{"formula": "Al5N2P2As", "sg": "Imm2", "case": "on the lattice of Ga5N2P2As", "xc": "r2SCAN meta-GGA", "lowest zone-center optical phonon frequency (negative if imaginary) [cm-1]": 98.90}
{"formula": "PdWHf2", "sg": "P4/mmm", "case": "uniaxial strain ε = +3% along [110]", "xc": "PET-OMat-S (machine-learned potential)", "lowest zone-center optical phonon frequency (negative if imaginary) [cm-1]": 79.53}
{"formula": "TiNb2TaC4", "sg": "Pmmm", "xc": "DFT (PBEsol)", "lowest zone-center optical phonon frequency (negative if imaginary) [cm-1]": 143.2, "e-ph coupling constant": 0.612, "conduction-electron mean free path at 300 K [nm]": 5.361}
{"formula": "ordered Ge0.5Si0.5C", "sg": "P-6m2", "case": "uniaxial strain ε = +0.5% along [1-100]", "xc": "r²SCAN+D3(BJ)", "lowest zone-center optical phonon frequency (negative if imaginary) [cm-1]": 36.61, "κ_l,avg (300 K) [W m-1 K-1]": 58.15, "lattice thermal conductivity perpendicular to the c axis at 300 K [W m-1 K-1]": 86.21, "lattice thermal conductivity κ_L along c at 300 K [W m-1 K-1]": 2.034, "average κ_L at 300 K (isotopically pure) [W m-1 K-1]": 61.30}
{"formula": "Sn2Pb3Se2Te3", "sg": "R3m", "xc": "DFT (PBEsol)", "lowest zone-center optical phonon frequency (negative if imaginary) [cm-1]": 34.16}
{"formula": "1T-PtS2", "case": "under biaxial strain of -3% in the (10-10) plane", "xc": "GFN1-xTB (tight binding)", "lowest zone-center optical phonon frequency (negative if imaginary) [cm-1]": -297.8}
{"formula": "SnFeMnNb", "sg": "F-43m", "xc": "DFT-LDA", "lowest zone-center optical phonon frequency (negative if imaginary) [cm-1]": 181.6}
{"formula": "Cu4Pd", "sg": "I4/m", "case": "uniaxial strain ∥ [001]: +2.25%, transverse dimensions constant", "xc": "r2SCAN meta-GGA", "lowest zone-center optical phonon frequency (negative if imaginary) [cm-1]": 138.7}
{"formula": "AlHf2B6", "sg": "P6/mmm", "xc": "MACE-MPA-0 (machine-learned potential)", "lowest zone-center optical phonon frequency (negative if imaginary) [cm-1]": 102.7}
{"formula": "Cu2LuLaO2Se2", "sg": "P4mm", "case": "under biaxial strain of +2% in the (100) plane", "xc": "r²SCAN+D4", "lowest zone-center optical phonon frequency (negative if imaginary) [cm-1]": 40.49, "direction-averaged optical dielectric constant": 7.304, "long-wavelength index of refraction (isotropic average)": 2.703}
{"formula": "SrSiN2", "sg": "I-42d", "xc": "PET-MAD-S 1.6 (machine-learned potential)", "lowest zone-center optical phonon frequency (negative if imaginary) [cm-1]": 138.9}
{"formula": "ordered Cd0.25Zn0.75S0.75Te0.25", "sg": "P3m1", "case": "uniaxial strain ε = +1.5% along [1-100]", "xc": "PET-MAD-S 1.6 (machine-learned potential)", "lowest zone-center optical phonon frequency (negative if imaginary) [cm-1]": 40.57}
{"formula": "tetragonal HfSrO3", "xc": "DFT (PBEsol)", "lowest zone-center optical phonon frequency (negative if imaginary) [cm-1]": -79.48, "direction-averaged optical dielectric constant": 4.485, "long-wavelength index of refraction (isotropic average)": 2.118, "n_e − n_o": 0.034}
{"formula": "AlScSi", "sg": "I41md", "xc": "SevenNet-l3i5 (machine-learned potential)", "lowest zone-center optical phonon frequency (negative if imaginary) [cm-1]": 55.44}
{"formula": "ordered Cd0.4Hg0.4Zn0.2S", "sg": "R3m", "xc": "r2SCAN meta-GGA", "lowest zone-center optical phonon frequency (negative if imaginary) [cm-1]": 18.99}
{"formula": "CaTe2", "sg": "I4/mcm", "xc": "PET-OMAD-S (machine-learned potential)", "lowest zone-center optical phonon frequency (negative if imaginary) [cm-1]": 29.64}